Computed values

- Fe<sub>3</sub>Co<sub>2</sub> (space group R-3m, no. 166): PBEsol mean spin polarization of the phonon-limited electrical conductivity 86 %, maximum spin polarization of the phonon-limited current over all directions 87 %, unsigned mean current spin polarisation with phonon scattering alone 86 %, lowest principal resistivity ρ<sub>min</sub> at 300 K (phonon scattering only) 2.36 μΩ·cm
- Mn<sub>3</sub>Co<sub>4</sub>Ge (space group I4/mmm, no. 139): PBEsol mean spin polarization of the phonon-limited electrical conductivity 100 %, maximum spin polarization of the phonon-limited current over all directions 100 %, unsigned mean current spin polarisation with phonon scattering alone 100 %, lowest principal resistivity ρ<sub>min</sub> at 300 K (phonon scattering only) 40.81 μΩ·cm
- Co<sub>3</sub>Pt<sub>8</sub> (space group C2/m, no. 12): PBEsol mean spin polarization of the phonon-limited electrical conductivity 52 %, maximum spin polarization of the phonon-limited current over all directions 61 %, unsigned mean current spin polarisation with phonon scattering alone 52 %, lowest principal resistivity ρ<sub>min</sub> at 300 K (phonon scattering only) 11.80 μΩ·cm
- MnAu4 (space group I4/m): PBEsol mean spin polarization of the phonon-limited electrical conductivity 65 %, maximum spin polarization of the phonon-limited current over all directions 66 %, unsigned mean current spin polarisation with phonon scattering alone 65 %, lowest principal resistivity ρ<sub>min</sub> at 300 K (phonon scattering only) 4.11 μΩ·cm